When the Mg_{In} defect (site 4 of 6) in In6PAs4Sb (P3m1, no. 156) (1 out of 18) is calculated with r2SCAN+rVV10 (remark: doubtful: the moment doesn't fit the electron count, so bands are partly filled on this k-mesh), the net spin magnetic moment per cell is 0.550 μ_B and the largest atomic spin magnetic moment is 0.048 μ_B.
When the neutral V_{Ni} defect in Li2NiO6I (R3, no. 146) (40-atom supercell) is calculated with HISS, the net spin magnetic moment per cell is 0.000 μ_B and the largest atomic spin magnetic moment is 0.531 μ_B.
When MnAl (τ, P4/mmm) is measured, the ordered moment is 1.94 μB (for Mn). When MnAl (Pm-3m) is calculated with HSE12s, the net spin magnetic moment per cell is 56.32 μ_B and the largest atomic spin magnetic moment is 3.745 μ_B.
When the Sn_{Al} defect (15-fold site) in Fe3Al2Si3 (P-1, no. 2) (1 out of 8) is calculated with LDA, the net spin magnetic moment per cell is 0.940 μ_B and the largest atomic spin magnetic moment is 0.247 μ_B.
We ran WC on a neutral In vacancy (site 7 of 7) in In7P2Sb5 (Cm) (42-atom cell) (remark: doubtful: the moment doesn't fit the electron count, so bands are partly filled on this k-mesh) and found that its net spin magnetic moment per cell is 0.779 μ_B and its largest atomic spin magnetic moment is 0.499 μ_B.
We ran r²SCAN on the Br_{S} defect (site 2 of 4) in MnSb2S4 (P-1, no. 2) (1 out of 16) (remark: not the ground state; doubtful: the moment doesn't fit the electron count, so bands are partly filled on this k-mesh) and found that its net spin magnetic moment per cell is 20.33 μ_B and its largest atomic spin magnetic moment is 4.460 μ_B.
We ran LDA on the I_{Te} defect (4-fold site) in CsAlTe2 (C2, no. 5) (1 out of 16) and found that its net spin magnetic moment per cell is 1 μ_B and its largest atomic spin magnetic moment is 0.447 μ_B.
When B substituting for Si in K3SiTe3 (C2/m) (1 in 4) is calculated with LDA, the net spin magnetic moment per cell is 1 μ_B and the largest atomic spin magnetic moment is 0.439 μ_B.
When Mo substituting for Te (site 1 of 3) in α-As2Te3 (C2/m) (1 in 18) is calculated with rev-vdW-DF2 (remark: doubtful), the net spin magnetic moment per cell is 0.009 μ_B and the largest atomic spin magnetic moment is 0.006 μ_B.
We ran r2SCAN+rVV10 on the Mo_{V} defect in MnBiVO5 (P-1, no. 2) (1 out of 4) and found that its net spin magnetic moment per cell is 1 μ_B and its largest atomic spin magnetic moment is 4.270 μ_B.
When the neutral V_{F} defect in Rb2OsO2F4 (C2/m, no. 12) (36-atom supercell) is calculated with r²SCAN, the net spin magnetic moment per cell is 1 μ_B and the largest atomic spin magnetic moment is 0.389 μ_B.
We ran N12 on vanadium replacing Al in rhombohedral BiAlO3 (R3c, no. 161) (V doping level: 12.5%) and found that its net spin magnetic moment per cell is 2 μ_B and its largest atomic spin magnetic moment is 1.749 μ_B.